{"formula": "Ca3SnV4(PO4)8", "sg": "Cm", "xc": "r2SCAN+U", "formation energy per atom [eV/atom]": -2.65}
{"formula": "orthorhombic O4 Sn1 V1", "sg": "Cmmm, orthorhombic", "xc": "r2SCAN+U+rVV10", "compression modulus [GPa]": 239}
{"formula": "trigonal Al2 C1 S1", "sg": "P-3m1, trigonal", "xc": "r2SCAN+rVV10", "atomic volume [Å^3/atom]": 15.4}
{"formula": "rhombohedral Ag3 N1 O3 Se1", "sg": "R3c, rhombohedral", "case": "chlorine interstitial", "xc": "the study of a defect in HSE06 (with r2SCAN's lattice and size correction)", "EA − E_VBM of the defect (HSE06) [eV]": 0.76, "deepest defect transition level measured from the nearer of the VBM and CBM (HSE06) [eV]": 0.76}
{"formula": "Gd3Pd2", "sg": "Pbam", "case": "(120) surface", "xc": "r2SCAN", "E_ads(H) from r2SCAN [eV]": -1.02, "E_ads(N) from r2SCAN [eV]": -3.06, "r2SCAN-calculated ΔΔE_ads(H − N) [eV]": 2.041}
{"formula": "cubic Mn15 Ni16 Sn1", "sg": "Fm-3m, cubic", "xc": "r2SCAN", "compression modulus [GPa]": 148}
{"formula": "hexagonal C18 Cu1 Ga17 Nb36", "sg": "P-6m2, hexagonal", "xc": "r2SCAN", "G-modulus [GPa]": 110, "Young's modulus of elasticity [GPa]": 277}
{"formula": "Pt3Bi4Te2", "sg": "P3", "xc": "r2SCAN+rVV10", "mass per unit volume [g/cc]": 12.33, "energy above the convex hull of competing phases [meV atom⁻¹]": 1, "cohesion energy [eV/atom]": 4.06, "DOS at the Fermi level [per eV per atom]": 0.41}